Task: estimate the DFT (r2SCAN) result for GaAu3Sr in No. 194.
Answer: shear modulus 18.9 GPa, Young's modulus 52.4 GPa, Poisson ratio 0.39, density 11.3 g/cm³, hydrostatic bulk modulus 75.3 GPa and universal anisotropy index 0.23

Task: estimate the DFT (r2SCAN) result for Zr5Bi3S in P63/mcm.
Answer: shear modulus 49.4 GPa, Young's modulus 129 GPa, Poisson ratio 0.31, density 9.30 g/cm³, hydrostatic bulk modulus 109 GPa and universal anisotropy index 0.06